First-principles data

With GGA-PBEsol, we obtain for AgCu2SbSe4 in I-42m an electronic density of states near the Fermi level (within about 0.2 eV) of 0.224 states/eV per atom, a VRH shear modulus G of 18.30 GPa, a modulus of elasticity (Hill average) of 50.13 GPa, an elastic tensor component C11 of 79.17 GPa, an elastic tensor component C12 of 58.58 GPa and an elastic tensor component C13 of 56.29 GPa.

With MS1, we obtain for rhombohedral MgSi2 in #166 an electronic density of states near the Fermi level (within about 0.2 eV) of 0.235 states/eV per atom and an average electron speed at the Fermi level of 7.861 10⁵ m/s.

With SG4, we obtain for cubic CaCuPtSr in #216 (with the lattice vectors of SrCaPtAu) an electronic density of states near the Fermi level (within about 0.2 eV) of 0.530 states/eV per atom and an average electron speed at the Fermi level of 5.923 10⁵ m/s.

Calculations on NbRuIrCo in Pmmm (at 3 GPa) with HISS yield an electronic density of states near the Fermi level (within about 0.2 eV) of 0.404 states/eV per atom and an average electron speed at the Fermi level of 6.640 10⁵ m/s.

Calculations on tetragonal CeFe2Si2 in #139 with LDA+U yield an electronic density of states near the Fermi level (within about 0.2 eV) of 1.077 states/eV per atom.

Calculations on rhombohedral CoF6Tl in #148 with GGA-PBEsol yield an electronic density of states near the Fermi level (within about 0.2 eV) of 0.697 states/eV per atom, an electron spin polarization in an energy window around E_F of -99.87 %, a VRH shear modulus G of 19.32 GPa, a modulus of elasticity (Hill average) of 45.61 GPa, an elastic tensor component C11 of 42.17 GPa and an elastic tensor component C12 of -0.52 GPa.

With LDA, we obtain for tetragonal AgLa5 in #123 (+1% isotropic strain within the (110) plane) an electronic density of states near the Fermi level (within about 0.2 eV) of 1.576 states/eV per atom.

Calculations on Co2C in Pnnm (+1.2% uniaxial strain along [100]) with LDA yield an electronic density of states near the Fermi level (within about 0.2 eV) of 0.981 states/eV per atom.

Calculations on tetragonal MoSiV in #129 with HSE yield an electronic density of states near the Fermi level (within about 0.2 eV) of 0.441 states/eV per atom.

With r²SCAN, we obtain for VPbO2 in R-3m (+2% uniaxial strain along [1-100]) an electronic density of states near the Fermi level (within about 0.2 eV) of 0.453 states/eV per atom, an average electron speed at the Fermi level of 3.533 10⁵ m/s, an electron spin polarization in an energy window around E_F of 84.05 %, a max. atomic spin moment m_s of 1.598 μ_B and an applied uniaxial stress (σ > 0 for tension) of -2.282 GPa.

With r²SCAN, we obtain for tetragonal IrPdPt2 in #123 (with the lattice vectors of CoPt2Pd) (remark: doubtful) an electronic density of states near the Fermi level (within about 0.2 eV) of 1.566 states/eV per atom.

Calculations on cubic nickel disilicide (NiSi2) in #225 with LDA yield an electronic density of states near the Fermi level (within about 0.2 eV) of 0.295 states/eV per atom and an average electron speed at the Fermi level of 6.749 10⁵ m/s.

With WC, we obtain for tetragonal GeVW in #107 an electronic density of states near the Fermi level (within about 0.2 eV) of 0.989 states/eV per atom and an average electron speed at the Fermi level of 3.297 10⁵ m/s.

With LDA, we obtain for tetragonal PdRuTi4 in #123 (remark: doubtful: the average over energy may be far from the value at the Fermi level itself, and can even change the other way) an electronic density of states near the Fermi level (within about 0.2 eV) of 0.716 states/eV per atom.

With vdW-DF-cx, we obtain for Ir3Li in P4/mmm (on the lattice of Ir3Zn) (remark: doubtful) an electronic density of states near the Fermi level (within about 0.2 eV) of 0.706 states/eV per atom.

With N12, we obtain for tetragonal CdMgY2 in #99 an electronic density of states near the Fermi level (within about 0.2 eV) of 1.102 states/eV per atom and an average electron speed at the Fermi level of 3.315 10⁵ m/s.